{"compound": "orthorhombic calcium rhodium oxide (CaRh2O4)", "space_group": "Pnma", "method": "r²SCAN shifted to the HSE06 gap", "n_a(589 nm)": 2.70, "n_b(589 nm)": 2.74, "n (E ∥ c, λ = 589 nm)": 2.72}
{"compound": "orthorhombic barium lanthanum sulfide (BaLa2S4)", "space_group": "Pnma", "method": "r²SCAN+rVV10 shifted to the HSE06 gap", "n_a(589 nm)": 2.50, "n_b(589 nm)": 2.51, "n (E ∥ c, λ = 589 nm)": 2.50}
{"compound": "monoclinic BaSiO3 (barium metasilicate)", "space_group": "C2/c", "method": "r2SCAN meta-GGA", "second-order elastic constant C11 [GPa]": 97.9, "second-order elastic constant C12 [GPa]": 38.5, "second-order elastic constant C13 [GPa]": 56.0, "second-order elastic constant C22 [GPa]": 98.9, "second-order elastic constant C23 [GPa]": 56.7, "second-order elastic constant C33 [GPa]": 137}
{"compound": "Tl2Mn2VSe4", "space_group": "C2/m", "method": "r2SCAN meta-GGA", "Mn–Se nearest-neighbor distance [Å]": 2.43, "V–Se nearest-neighbor distance [Å]": 2.71, "Tl–Se nearest-neighbor distance [Å]": 3.33}